DFT results

Task: estimate the HSE06-D3(BJ)//r2SCAN+rVV10 result for a neutral S atom on P's site in adsorbate-free InP(001) in the 2×4 mixed-dimer structure (2.77 nm² cell) (remark: r2SCAN+rVV10 missed its lab check).
Answer: segregation energy from the seventh atomic layer to the top atomic layer (negative if favourable) -0.77 eV and segregation energy from the seventh atomic layer to the third atomic layer (negative if favourable) -0.63 eV

Task: estimate the HSE06-D3(BJ)//r2SCAN+rVV10 result for a neutral C atom on P's site in adsorbate-free InP(001) in the 2×4 mixed-dimer structure (2.77 nm² cell) (remark: r2SCAN+rVV10 missed its lab check; a carrier lies partly on the slab's underside; includes a rearrangement of the surface; its electronic state is in doubt).
Answer: segregation energy from the seventh atomic layer to the top atomic layer (negative if favourable) 0.16 eV